Simulation summary

According to DFT-r2SCAN, an O atom (bonded to 3 In and 1 Zn; 2.62 Å from the defect) at an O vacancy (charge 0; the missing O was bonded to 3 In and 1 Zn; nearest metals In at 1.5 Å, In at 2.0 Å, In at 2.4 Å, Zn at 2.5 Å and Zn at 3.1 Å) in amorphous InGaZnO4 (remark: such values missed their lab check; a learned potential made the glass) has a ¹⁷O C_Q of 3.21 MHz and a quadrupolar asymmetry parameter η_Q of 0.12.